non-crystalline In–Ga–Zn oxide with [In]:[Ga]:[Zn] = 1:4:1, Zn atom (with a share of the trapped electrons; neighbours O at 1.90, 1.96 and 2.10 Å; nearest metal In at 2.61 Å; 3.37 Å from the defect) at interstitial H (charge -1; as a hydroxyl; nearest metals Ga at 2.2 Å, Ga at 2.7 Å, Ga at 2.7 Å, Ga at 2.8 Å and In at 3.0 Å) / LAK ΔSCF on r2SCAN geometries (remark: not checked against measurements; a learned potential made the glass; metals trap two of the electrons, and in HSE06 such forms are almost never as stable as charge +1; includes a lasting rearrangement of the glass; without the cell's charged background, about 0.2 eV higher per unit of positive charge) / core-level Zn 2p binding-energy shift (relative to its element's mean in the defect-free film): -0.46 eV
metallic rhodium (Fm-3m, cubic), large 1-ML-high island on the (110)-oriented surface, unreconstructed surface, 2D Wulff shape from step edges parallel to [1-10], [1-12] and [001], T = 0 K / PBEsol (remark: the same calculation in r2SCAN+rVV10 missed its lab check; not converged with the slab's thickness or the k-mesh; sensitive to numerical error, as the lowest step costs so little) / ratio of the island's greatest width to its least: 137.45 / share of the island's perimeter (taken by the step along [1-10]): 99 % / share of the island's perimeter (taken by the step along [1-12]): 1 % / share of the island's perimeter (taken by the step along [001]): 0.0 %
amorphous oxide of Ga and Zn in the atomic ratio 1:1, O atom (bonded to 2 Ga and 2 Zn; 3.92 Å from the defect) at an O vacancy holding two H (charge 0; as two H on metals; the missing O was bonded to 2 Ga and 1 Zn; nearest metals Ga at 1.8 Å, Ga at 1.9 Å, Zn at 2.4 Å, Zn at 2.6 Å and Ga at 3.4 Å) / LAK on r2SCAN geometries (remark: such values missed their lab check; a learned potential made the glass; includes a lasting rearrangement of the glass; the sign means little, as η is near 1) / quadrupole coupling C_Q of ¹⁷O: -2.70 MHz
dipalladium silicide (P-62m, hexagonal), Cu at the Pd position, most favorable crystallographically distinct site / r²SCAN / Bader charge of Cu: 0.09 e / magnetic moment of Cu: 0 μB / relaxation volume: -2.2 Å³ / shortest Cu-Si distance: 2.44 Å / shortest Cu-Pd distance: 2.71 Å
tetragonal barium titanium oxide, Au at the Ti position / r²SCAN (remark: the perfect host is probably unstable at 0 K) / distance from the Au atom to its nearest neighbour, O (charge +1): 2.01 Å / displacement of the Au atom from the lattice site (charge +1): 0.15 Å / distance from the Au atom to its nearest neighbour, O (charge -1): 2.02 Å / displacement of the Au atom from the lattice site (charge -1): 0.11 Å / distance from the Au atom to its nearest neighbour, O (charge -2): 2.13 Å / displacement of the Au atom from the lattice site (charge -2): 0.10 Å
NH2-terminated α-cristobalite SiO2(101) (4.9 groups per nm²), reaction N-H* + GaMe3 → N-GaMe2* + CH4 (first ligand exchange), cell area 1.63 nm² / r2SCAN+rVV10 (remark: this method missed its lab check on barriers; the surface is metastable, as it has a lower form) / activation barrier (from the adsorbed state): 1.35 eV / transition-state energy (relative to the separated reactants): 0.23 eV / reverse barrier (from the adsorbed products): 1.60 eV
dimerized Si(100) slab (2×1 reconstruction, one terminal H per dimer atom), band of the antisymmetric deformation of CH3 bonded to C (2 modes per cell) at the reacting site after the step Si-H* + Si(nPr)(OMe)3 → Si-Si(nPr)(OMe)2* + MeOH, 1.2 nm² surface cell / PBEsol (remark: not checked against measurements; the product may have lower forms) / infrared intensity (per cell, field normal to the surface): 3.3 km/mol
the aqueous equilibrium [Ce(H2O)8]³⁺ + C2F3O2⁻ ⇌ [Ce(C2F3O2)(H2O)8]²⁺, ligand, in any protonation state: trifluoroacetate / ωB97M-V/SMD//B3LYP-D4 with 12 explicit outer waters (remark: this method missed its lab check; the method's mean absolute error on like measurements is 2.5 log units) / log10 of the binding constant at 25 °C: 4.7 / standard Gibbs energy of reaction at 25 °C: -26.6 kJ/mol
a free-standing (110) film of 6 cation layers cut from tetragonal (P42/nmc) ZrO2, indexed on a 3.6 × 3.6 × 5.2 Å cell, with 1 × (O replaced by NH) on each face per 26 Å² cell / PBEsol on r2SCAN+rVV10 geometries (remark: not checked against measurements; the bare film is only metastable; it may have no barrier to the lower form; only metastable) / energy change from the bare film (per O replaced by NH, taking up NH3 and giving off H2O, negative if favorable): 0.924 eV
amorphous Si2N2O surface with 1.7 NH2/nm², 3.4 OH/nm² and 3.4 NH/nm², etch step (*NH)(*O)Si(OH)2 + H2O(g) → (*O)Si(OH)3 + *NH2 (H2O breaking the Si-N back bond; once the site has reacted with 1 H2O), Si center with bond distances of 1.62, 1.63 and 1.66 Å to O and 1.71 Å to N before reaction, 1.71 Å bond cleaved, 1.18 nm² simulation cell / r2SCAN+rVV10 (remark: its edge-sharing tetrahedra may be unusually reactive; one patch of a glass that a learned potential made; one site of one small amorphous model; the surface is metastable, as it has a lower form) / change in the cell's outward dipole (with the products adsorbed, from the surface before the step): -0.20 e Å
gaseous ZrFCl, name: chlorofluorozirconium / binary-encounter-Bethe (BEB) theory on G0W0 levels//ωB97X-D3(BJ) (remark: not checked against measurements) / total electron-impact ionization cross section at 50 eV: 9.54 Å² / total electron-impact ionization cross section at 70 eV: 9.93 Å² / total electron-impact ionization cross section at 100 eV: 9.60 Å² / total electron-impact ionization cross section at 200 eV: 7.64 Å² / total electron-impact ionization cross section at 500 eV: 4.53 Å² / total electron-impact ionization cross section at 1000 eV: 2.76 Å²
slab of Ge(111) whose top-layer atoms are each capped with one H, etch step (*Ge)SiI3 + H(g) → *Ge• + SiHI3(g) (H• breaking the last Si-Ge back bond, from the Si side), cell area 1.25 nm² / RPBE//r2SCAN+rVV10 (remark: r2SCAN+rVV10 missed its lab check on barriers; a lower path may exist; a state is metallic, and so sensitive to the k-mesh; any barrier to the etchant's arrival is left out; for an etchant aimed at that atom, though a free one may go elsewhere; semilocal DFT tends to lower or remove radicals' barriers) / activation barrier (from the start of the path): 0.07 eV
activated complex in the gas-phase protolytic reaction between Pt(CH2CHCH2)2 and HI that yields Pt(CH2CHCH2)I and CH3CHCH2, spin multiplicity 1, reaction step 1/2 / ωB97X-D3(BJ) / Pt-C distance (bond that the reaction breaks): 2.15 Å / Pt-C Mayer bond order (bond that the reaction breaks): 1.63 / H-I distance (bond that the reaction breaks): 1.97 Å / H-I Mayer bond order (bond that the reaction breaks): 0.45 / Pt-I distance (bond that the reaction forms): 2.79 Å / Pt-I Mayer bond order (bond that the reaction forms): 0.47
[BaCl(H2O)7]⁺(aq), distorted dodecahedral, singlet / ωB97M-V/SMD//B3LYP-D4 with no outer waters / Wiberg bond order from Ba to Cl: 0.07 / lowest Wiberg bond order from Ba to water: 0.03 / highest Wiberg bond order from Ba to water: 0.04
Sb_2 cluster on a 1T-SnS2 monolayer, energetically best mounded or standing shape / r2SCAN+rVV10 / shortest Sb-Sb distance within the cluster: 2.48 Å / shortest distance to a surface S atom: 3.72 Å / net Bader charge on the cluster: 0.05 e / net Hirshfeld spin moment on the cluster: 0.0 μB / adhesion energy against the free cluster frozen in this shape (positive if bound): 0.23 eV
amorphous Ga-Zn oxide (Ga:Zn = 5:1), O atom (bonded to 3 Ga; 3.30 Å from the defect) at interstitial H (charge +1; as a hydroxyl; nearest metals Ga at 2.3 Å, Ga at 2.4 Å, Ga at 2.6 Å, Zn at 2.6 Å and Ga at 3.1 Å) / r²SCAN (remark: such values missed their lab check; a learned potential made the glass) / quadrupole coupling C_Q of ¹⁷O: 5.61 MHz / field-gradient asymmetry η: 0.69
isolated H atom on suspended monolayer h-BN with one B monovacancy / r2SCAN+rVV10 (remark: r2SCAN+rVV10 missed the one such barrier measured; the top is no saddle, but the path's highest minimum; only between two bound sites, not for getting free; leaving the opening costs more) / barrier to pass through the sheet from where it lands: 0.00 eV
amorphous In-Zn oxide (In:Zn = 1:5), O atom (neighbours Zn at 1.97 Å (which has 4 O), Zn at 1.98 Å (5 O), Zn at 2.07 Å (4 O), In at 2.16 Å (5 O); 2.86 Å from the defect) at an O vacancy (charge +2; the missing O was bonded to 2 In and 2 Zn; nearest metals In at 1.8 Å, Zn at 2.2 Å, Zn at 2.5 Å, In at 2.9 Å and Zn at 3.2 Å), 1 eV broadening, energy scale calibrated to ZnO's measured peak / r2SCAN with half a core hole (remark: such values missed their lab check; a learned potential made the glass) / onset of the O K-edge absorption (where the cross-section reaches 0.25 Mb): 529.83 eV / centroid of the O K-edge absorption (over 528 to 548 eV): 538.77 eV / peak energy of the O K-edge absorption (1st of 5 peaks): 530.4 eV / peak energy of the O K-edge absorption (2nd of 5 peaks): 535.6 eV / peak energy of the O K-edge absorption (3rd of 5 peaks): 538.1 eV / peak energy of the O K-edge absorption (4th of 5 peaks): 542.0 eV
BiSbTe3 (P2/m, monoclinic), Ba at the Sb position, ordered phase of the alloy, optimal growth conditions for incorporation, chemical potentials of -4.34 eV (Ba) and -0.33 eV (Sb) relative to their elemental references / r2SCAN+rVV10 with HSE06 band edges (remark: an unsure finite-size correction; not checked against measurements) / formation energy with Fermi level at valence band top (charge -1): 1.14 eV / formation energy with Fermi level in mid gap: 0.84 eV
a free-standing (101) film of 5 cation layers cut from tetragonal (P42/nmc) Hf0.5Zr0.5O2, indexed on a 3.6 × 3.6 × 5.2 Å cell, Hf and Zr in alternate planes, with 3 NH3 taken up on each face per 45 Å² cell / one-shot HSE06 on r2SCAN+rVV10 orbitals and geometries (remark: not checked against measurements; the bare film is only metastable; it may have no barrier to the lower form; only metastable) / energy change from the bare film (per NH3 taken up, negative if favorable): -0.757 eV
monoclinic hafnium dioxide (P2_1/c, monoclinic), complex formed by N at the O position and an O vacancy, O sites: CN = 3 to Hf, d_avg = 2.08 Å, and CN = 3 to Hf, d_avg = 2.08 Å, M = 0 μB (q = +3), 1 μB (q = +2), metastable at q = +3 / HSE06 (remark: one charge is never the lowest (negative U)) / transition level above valence band (+3/+2): 1.32 eV / transition level below conduction band (+3/+2): 4.40 eV
an extra Bi atom in hydrogenated amorphous silicon nitride (SiN:H) with 20% H, charge 0, mean over cells / r²SCAN (remark: the glass is a bond-switching model) / Bader charge of Bi (at the start of migration): 0.21 e / net spin moment (at the start of migration): 1.5 μB / distance from Bi to its nearest atom (at the start of migration): 2.29 Å / strain energy of the glass (at the start of migration): 2.63 eV
amorphous oxide of In and Zn in the atomic ratio 1:3, Zn atom (bonded to 4 O at 2.01 to 2.11 Å), defect-free, melt-quenched sample 5 / r2SCAN with semicore states (remark: such values missed their lab check; a learned potential made the glass) / quadrupole coupling C_Q of ⁶⁷Zn: -12.4 MHz
gallium(III) arsenide, complex formed by Se at the As position and H at an interstitial site, charge +1, spin 1/2, about C3v symmetry, nucleus: Ga with 4 As at 2.44 to 2.45 Å, 5.86 Å from the atom with the most spin, mean of 3 alike / HSE06 (remark: this charge is never the stable one; the isotropic part lacks core polarization) / principal ⁶⁹Ga hyperfine value (smallest in size): 24.3 MHz / principal ⁶⁹Ga hyperfine value (middle in size): 24.4 MHz / principal ⁶⁹Ga hyperfine value (largest in size): 30.5 MHz